Crystal; Method; Remark; Effective work function [eV]
crystalline AuTa on amorphous HfO2 with 2 O/nm² between them; r²SCAN; "a learned potential made the glass; this method failed its lab check"; 4.277